{"compound": "In3Al2PSb4", "space_group": "R3m", "system": "+3% biaxial strain in the (0001) plane", "method": "GGA-PBEsol", "remark": "without LO-TO splitting", "maximum zone-center phonon frequency (no LO-TO splitting) [cm^-1]": 405}
{"compound": "Au1 Ba1 Ga3", "space_group": "I4mm", "method": "GGA-PBEsol", "remark": "without LO-TO splitting", "maximum zone-center phonon frequency (no LO-TO splitting) [cm^-1]": 180}
{"compound": "Cu2 Ga1 Zr1", "space_group": "Fm-3m", "method": "PET-OMAD-S (machine-learned potential)", "remark": "without LO-TO splitting", "maximum zone-center phonon frequency (no LO-TO splitting) [cm^-1]": 212}
{"compound": "Hf2 Ir3 Mg1", "space_group": "P4/mmm", "method": "GGA-PBEsol", "remark": "without LO-TO splitting", "maximum zone-center phonon frequency (no LO-TO splitting) [cm^-1]": 326}